When interstitial N at the coincidence interface of Si-terminated NiSi2(111) with N-terminated TiN(111) (most stable site, solute coverage 1 atom per 0.88 nm², 7:12 coincidence cell, 10.9° rotation, TiN strained -2.8% and -2.8%) is calculated with r2SCAN (remark: an idealized interface, with no sites tried inside the TiN), the shortest N-Si distance from the solute is 1.69 Å, the Bader charge of the N solute is -2.40 e and the Voronoi volume of the N solute is 11.4 Å³.